Simulation summary

| Formula | System | Method | Remark | Energy change on moving the solute from a substitutional site in bulk NiSi to the segregation site [eV] |
|---|---|---|---|---|
| Mn_Si substitutional defect at the (111) twin boundary in MnP-type NiSi | solute swapped for a Si atom 1.1 Å from the plane of the boundary, one per 1.14 nm² of boundary area | r²SCAN | not checked against measurements | 0.37 |